Computed values

compound	symmetry	functional	remark	mixing enthalpy with respect to C2/m Ba₂HgO₂Br₂ and C2/m Ba₂HgS₂Br₂ [meV atom⁻¹]
Ba₂Br₂HgOS	Cm	PBEsol	doubtful: the cell and its end members may not have kept one structure	38.71